Calculated properties

With r²SCAN + spin-orbit coupling, we obtain for palladium(II) nitrate in P21/c, #14 a hole-band spin splitting of 0.00 meV, a spin-splitting parameter α of the valence band of 0.00 eV Å, an energy separation of the spin-split conduction bands of 0.00 meV and a spin-splitting coefficient α for conduction electrons of 0.00 eV Å.